Computed values

LAK on r2SCAN geometries predicts that an O atom (neighbours Ga at 1.83 Å (which has 4 O), Zn at 1.89 Å (5 O), In at 2.16 Å (5 O); 2.97 Å from the defect) at an O vacancy (charge 0; the missing O was bonded to 2 In and 1 Ga; nearest metals Ga at 1.5 Å, In at 2.4 Å, In at 2.5 Å, Zn at 2.9 Å and Ga at 2.9 Å) in amorphous In-Ga-Zn oxide (In:Ga:Zn = 2:3:1) (remark: such values missed their lab check; a learned potential made the glass; the sign means little, as η is near 1) has an oxygen-17 quadrupolar coupling C_Q of 4.13 MHz and an electric field gradient asymmetry parameter of 1.
LAK on r2SCAN geometries gives an O atom (bonded to 3 Ga at 1.84 to 1.95 Å) in amorphous 1:4:1 indium-gallium-zinc oxide (melt-quench model no. 3, without defects) (remark: such values missed their lab check; a learned potential made the glass) an oxygen-17 quadrupolar coupling C_Q of 4.21 MHz.
LAK on r2SCAN geometries gives an O atom (bonded to 2 Ga; 2.83 Å from the defect) at interstitial H (charge -1; as H on metal; nearest metals Ga at 1.5 Å, Ga at 2.7 Å, Ga at 2.8 Å, Ga at 3.2 Å and Zn at 3.4 Å) in amorphous gallium zinc oxide with an atomic Ga:Zn ratio of 5:1 (remark: such values missed their lab check; a learned potential made the glass; usually not the lowest form at this charge) an oxygen-17 quadrupolar coupling C_Q of 4.87 MHz.
HSE06 on r2SCAN geometries gives an O atom (bonded to 2 Ga and 2 Zn; to 2 Ga and 1 Zn without the defect; 2.42 Å from the defect) at interstitial H (charge -1; as H on metal; nearest metals Ga at 1.7 Å, Zn at 1.7 Å, Ga at 2.4 Å, In at 2.9 Å and In at 2.9 Å) in amorphous 3:2:1 indium-gallium-zinc oxide (remark: such values missed their lab check; a learned potential made the glass; usually not the lowest form at this charge; the sign means little, as η is near 1) an oxygen-17 quadrupolar coupling C_Q of 4.01 MHz.
HSE06 on r2SCAN geometries predicts that an O atom (bonded to 1 In and 2 Ga; 3.99 Å from the defect) at interstitial H (charge -1; as a hydroxyl; nearest metals Ga at 2.6 Å, Ga at 2.7 Å, In at 2.9 Å, Ga at 3.0 Å and Ga at 3.4 Å) in amorphous InGaZnO₄ (remark: such values missed their lab check; a learned potential made the glass; metals trap two of the electrons, and in HSE06 such forms are almost never as stable as charge +1; includes a lasting rearrangement of the glass) has an oxygen-17 quadrupolar coupling C_Q of 5.13 MHz.
LAK on r2SCAN geometries predicts that an O atom (bonded to 2 In and 1 Ga at 1.83 to 2.20 Å) in amorphous In-Ga oxide (In:Ga = 2:1) (defect-free, quenched sample 3) (remark: such values missed their lab check; a learned potential made the glass; the sign means little, as η is near 1) has an oxygen-17 quadrupolar coupling C_Q of -4.22 MHz.